First-principles data

We ran r2SCAN on Si at the Hf position (SiHf) in HfZrO4 (space group P2_1, #4) (atomically ordered alloy) (remark: this charge state isn't settled) and found that its QTAIM charge of the Si atom with the defect in the +4 charge state is 3.31 e, its QTAIM charge of the Si atom with the defect in the +3 charge state is 3.31 e, its QTAIM charge of the Si atom with the defect in the +2 charge state is 3.30 e and its QTAIM charge of the Si atom with the defect in the +1 charge state is 3.30 e. When the fourth intermediate in the aqueous cleavage of the Si-N bond of Si(NH2)2F-NHSiH3 (a cluster model of silicon nitride) by H2O2 (keeping its O-O bond) (3 further explicit waters, etchant at 1 mol/L, associative path; at this point: adduct) is calculated with B3LYP-D4/C-PCM, the length of the Si–N bond to the leaving group is 1.727 angstrom, the Si–O distance to the incoming group is 1.664 angstrom and the angle of the new bond relative to the bond to the leaving group is 126 °. We ran PBEsol on polar orthorhombic ZrO2 (space group 29) with a cation-site Ge fraction of 6.25% ((001) film with εxx = εyy = +2% in the film plane, one quasirandom Zr30Ge2O64 supercell, monodomain, index 1 for the long axis, index 3 for the polarization direction relative to fluorite) (remark: not checked against measurements) and found that its elastic tensor component C44 is 71 GPa, its elastic tensor component C55 is 30 GPa and its elastic tensor component C66 is 70 GPa. We ran PBEsol on HSE06 geometries on the model's only O atom bonded to four Zn in the amorphous InGa3Zn2O8 in a stack of a-HfO2/a-InGa3Zn2O8 stack (remark: atoms' shifts narrowly missed their lab check; one small model of the interface) and found that its initial-state O 1s core-level shift relative to the mean line inside amorphous InGa3Zn2O8 is -0.29 eV.